When CuAlTi2O6 (No. 123) is calculated with PBE, the atomic volume is 11 Å^3/atom.
When FeCoB2 (No. 9) is calculated with PBE, the atomic volume is 8 Å^3/atom.